Simulation summary

Compound & Symmetry & Functional & ε′(633 nm) & Imaginary part of the dielectric constant at a wavelength of 633 nm \\
\hline
La8AgZn2 & No. 12 & r2SCAN & -13 & 24 \\
Zn3Al & No. 47 & r2SCAN & -27 & 8.8 \\
Zr4NiRu & No. 97 & r2SCAN & -0.28 & 25 \\
La3CoC4 & No. 12 & r2SCAN & -1.2 & 13 \\
MgScSe2 & No. 164 & r2SCAN & 1.2 & 1.6 \\
RuRh5Al6 & No. 71 & r2SCAN & 2.4 & 17 \\
YScZr2P4 & P2/m & r2SCAN & 5.7 & 7.9 \\
Ba3Pd4As4 & No. 47 & r2SCAN & 3.2 & 8.0 \\
MgHfZrIn & No. 129 & r2SCAN & -3.0 & 27 \\
C14 Laves phase DyOs2 & - & r2SCAN & -2.2 & 37 \\
Ti4PN2S & P-6m2 & r2SCAN & -3.2 & 19 \\
Sc2Ag2Ga3 & No. 63 & r2SCAN & -1.9 & 20 \\
skutterudite-type NiP3 & - & r2SCAN & 17 & 14 \\
Ru2MnGa & P4/mmm & r2SCAN & 0.24 & 18 \\
Sc6Zn2Al & Immm & r2SCAN & -4.8 & 15 \\
SrTiPt2Zn & No. 119 & r2SCAN & 1.7 & 17 \\